DFT results

With HSE06 hybrid DFT, we obtain for Y₃Co₂Ga [No. 123] (on the lattice of Sc3Co2Ga) a lowest zone-center optical phonon frequency (negative if imaginary) of 86.97 cm⁻¹.
With MACE-MPA-0 (machine-learned potential), we obtain for BAl3N2As2 [Cm] a lowest zone-center optical phonon frequency (negative if imaginary) of 97.69 cm⁻¹.
Calculations on Na₂MnSnCl₆ [No. 146] (on the lattice of Na2MnSnBr6) with r2SCAN meta-GGA yield a lowest zone-center optical phonon frequency (negative if imaginary) of 39.05 cm⁻¹.
Calculations on ZnHfN2 [I41/amd] with DFT (PBEsol) yield a lowest zone-center optical phonon frequency (negative if imaginary) of -85.88 cm⁻¹, a direction-averaged optical dielectric constant of 9.579 and a directionally averaged long-wavelength refractive index of 3.095.
With r2SCAN meta-GGA, we obtain for Na2LiAg3C6 [R32] (+2.25% uniaxial strain along [11-20], other dimensions held) a lowest zone-center optical phonon frequency (negative if imaginary) of 37.44 cm⁻¹, a direction-averaged optical dielectric constant of 3.510 and a directionally averaged long-wavelength refractive index of 1.874.
With HSE06 hybrid DFT, we obtain for AgGa2AsS2 [I-4m2] (at 1 GPa) a lowest zone-center optical phonon frequency (negative if imaginary) of 47.07 cm⁻¹.
Calculations on CoCu₅ [No. 65] with HSE06 hybrid DFT yield a lowest zone-center optical phonon frequency (negative if imaginary) of -88.28 cm⁻¹.
With HISS, we obtain for Nb₃As [No. 223] a lowest zone-center optical phonon frequency (negative if imaginary) of 120.1 cm⁻¹.
With SevenNet-0 (machine-learned potential), we obtain for BaMgIn₂ [No. 225] a lowest zone-center optical phonon frequency (negative if imaginary) of 57.12 cm⁻¹.
With r2SCAN meta-GGA, we obtain for Li₂PbSnCl₆ [No. 146] a lowest zone-center optical phonon frequency (negative if imaginary) of 51.17 cm⁻¹, a direction-averaged optical dielectric constant of 3.672, a directionally averaged long-wavelength refractive index of 1.916 and a birefringence (n_e − n_o) of -0.022.
With AM05, we obtain for Y3InN [Pm-3m] a lowest zone-center optical phonon frequency (negative if imaginary) of 113.4 cm⁻¹.
With PET-OMat-S+D3(BJ) (machine-learned potential), we obtain for Ga₄Te₃Se [No. 6] (+4.5% shear strain between [100] and [010]) a lowest zone-center optical phonon frequency (negative if imaginary) of 43.76 cm⁻¹.
With HSE06 hybrid DFT, we obtain for SrGa₂O₄ [No. 62] (on the lattice of SrAl2O4) a lowest zone-center optical phonon frequency (negative if imaginary) of 103.1 cm⁻¹.
With PET-OMat-S (machine-learned potential), we obtain for Cs2ScInTe4 [C2] a lowest zone-center optical phonon frequency (negative if imaginary) of 17.40 cm⁻¹.
Calculations on Zn₂Sn₂As₃Sb [No. 5] (-2.4% biaxial strain in the (001) plane) with PET-MAD-S 1.6 (machine-learned potential) yield a lowest zone-center optical phonon frequency (negative if imaginary) of 62.81 cm⁻¹.
Calculations on SrCoF₆ [No. 166] (+1.5% uniaxial strain along [1-100]) with PET-OMat-S (machine-learned potential) yield a lowest zone-center optical phonon frequency (negative if imaginary) of -52.24 cm⁻¹.